With r²SCAN+rVV10, we obtain for Hf0.5Zr0.5O2 (Pca2₁) doped with Si at 6.25% of the cation sublattice ((001) film, equibiaxial strain -3%, one SQS realization, cell contents Hf15Zr15Si2O64) an average Z*_Born(Si) of 4.06 e, an average Z*_Born(Hf) of 5.22 e, an average Z*_Born(Zr) of 5.33 e and an average Z*_Born(O) of -2.60 e.